Simulation summary

Crystal, Space group, experimental value, Method, Energy of formation [eV/atom]
Hg2CoSe3, P-4m2, -, r²SCAN, -0.25
rutile WO2, -, WO2 (P21/c): formation enthalpy = -137 kcal/mol, r²SCAN, -2.01
HfIrH, Cmcm, -, r²SCAN, -0.65
LiPrW2O8, P-1, -, HSE, -2.54
TlS, Pnma, TlS (I4/mcm): formation enthalpy = -52.72 kJ/mol (298 K), r²SCAN+rVV10, -0.29
MnPO4, C2/c, -, r²SCAN+U+rVV10, -2.32
LaMg2H7, P4_12_12, -, r²SCAN, -0.42
CsAuP, Cmce, -, r²SCAN+rVV10, -0.59
AgAl2Te3I, Cm, -, r²SCAN+rVV10, -0.48
CsTcO4, Pnma, -, r²SCAN, -1.86
MgMn2O4, I41/amd, -, r²SCAN+U+rVV10, -2.33
Li5Al3Mo2O10, Cmc2_1, -, r²SCAN+U, -2.60